Simulation summary

According to hybrid DFT (HSE06), a neutral Ru-on-Ti antisite in TiTaMoRu in F-43m (32-atom cell) has a density of states within about 0.4 eV of the Fermi energy of 0.482 states/eV per atom.